Computed values

- TiClBr + Cl⁻ channel of DEA to gaseous TiCl$_{2}$Br: ωB97M-V//ωB97X-D3(BJ) (remark: not checked against measurements) minimum energy thermochemically required for the reaction at 0 K 0.76 eV
- orthorhombic TiCuGe [Pnma], DFT-r2SCAN optimised structure, b$_{0}$ < a$_{0}$ < c$_{0}$: LAK specific Sharvin conductance, (001) plane 0.322 ×10¹⁵ S/m², specific Sharvin conductance, (100) plane 0.470 ×10¹⁵ S/m², specific Sharvin conductance, (010) plane 0.343 ×10¹⁵ S/m², specific Sharvin conductance, (110) plane 0.369 ×10¹⁵ S/m², specific Sharvin conductance, (101) plane 0.437 ×10¹⁵ S/m², specific Sharvin conductance, (011) plane 0.339 ×10¹⁵ S/m²
- alpha-quartz silica [P3$_{2}$21], C on the O site, μ$_{tot}$(q = 0) = 2 μB, μ$_{tot}$(q = -1) = 1 μB: HSE06 (remark: such values missed their lab check) luminescence band width at 0 K for capture of an electron by the defect with charge 0 0.67 eV, full width at half maximum of the emission band at 0 K for hole capture at charge -1 0.67 eV
- amorphous Al$_{2}$O$_{3}$ surface bearing 7.2 OH groups per nm², reaction C4H11OSi* + H* → C4H12OSi at a full inhibitor layer of butylsilane (bound by SiH3(nBu) + H* → SiC4H11* + H2; 2.7 per nm²), slab cell with a surface area of 1.11 nm²: r²SCAN+rVV10 (remark: one patch of a glass that a learned potential made; the reference surface relaxed to a lower form; the slab has a lower form) Bader net atomic charge of the reacting Al at the saddle point 2.59 e, Bader net atomic charge of the reacting H at the saddle point 0.64 e
- amorphous oxide of Ga and Zn in the atomic ratio 1:1, O atom (bonded to 2 Ga and 1 Zn; 2.95 Å from the defect) at an O vacancy holding two H (charge +2; as one H on metal and a hydroxyl; the missing O was bonded to 2 Ga and 2 Zn; nearest metals Ga at 1.8 Å, Zn at 2.6 Å, Zn at 2.9 Å, Ga at 3.0 Å and Zn at 3.1 Å): LAK on r²SCAN geometries (remark: such values missed their lab check; a learned potential made the glass) oxygen-17 quadrupolar coupling C_Q 4.94 MHz
- shorted SrRuO$_{3}$(001)/BaTiO$_{3}$(001)/SrRuO$_{3}$(001) MFM stack (tetragonal P4mm ferroelectric, RuO$_{2}$ electrode termination), 17 cation planes thick, ending in BaO, cubic perovskite SrRuO3 strained to fit the film, abrupt single-domain model, with Sr in place of all the outermost cations at its top interface, polarized toward the top interface: TASK on r²SCAN+rVV10 geometries (remark: the same calculation in HSE06 missed its lab check; sensitive to spin) n-type Schottky barrier with polarisation pointing away from the interface 1.29 eV, Schottky barrier for electrons Φ$_{Bn}$ (P toward the contact) 0.47 eV, hole barrier height for polarization directed away from the interface 1.31 eV, p-type Schottky barrier with polarisation pointing towards the interface 2.14 eV
- InGaZnO$_{4}$ in a low-density amorphous state at 4.75 g/cm³, O atom (of those within 4 Å) whose 1s level changes most at an O vacancy (charge +2): r²SCAN ΔSCF (remark: not checked against measurements; a learned potential made the glass; some sites aren't minima in HSE06; some sites include a lasting rearrangement of the glass) dispersion (1 s.d.) of oxygen 1s core-level shifts among 31 sites 0.36 eV
- CoCl$_{2}$ (bulk) [R-3m], etch reaction CoCl2(s) + H2(g) → CoHCl(g) + HCl(g): ωB97M-V//r²SCAN+rVV10 (remark: only r2SCAN+rVV10 has a lab check's verdict; a structure isn't fully relaxed) overall ΔE per removed atom 3.95 eV